Calculated properties

ZnInGaO4 (IGZO) (#160), substitutional Re impurity at the Ga site (Re_Ga); DFT (r2SCAN) (remark: the spin is unsure); local moment on the Re atom (charge +2, in its PAW sphere) 1.55 μB; local moment on the Re atom (charge +1, in its PAW sphere) 2.33 μB; local moment on the Re atom (charge 0, in its PAW sphere) 3.06 μB